CaScO2 [Fd-3m] by r2SCAN → smallest principal value of ħω_p 4.56 eV, second-highest principal plasma energy divided by the highest 1, solar absorptivity of a planar surface 26 %, luminous transmittance in daylight (10 nm film) 89 %, localized surface plasmon resonance quality factor −ε1/ε2 at 633 nm 4.17, reflectivity R(λ = 633 nm) 83 %
triclinic lanthanum samarium thorium nitride LaSm2Th4N7 [P1, No. 1] by r2SCAN → smallest principal value of ħω_p 4.87 eV, second-highest principal plasma energy divided by the highest 0.99, solar absorptivity of a planar surface 41 %, luminous transmittance in daylight (10 nm film) 90 %, localized surface plasmon resonance quality factor −ε1/ε2 at 633 nm 1.38, reflectivity R(λ = 633 nm) 54 %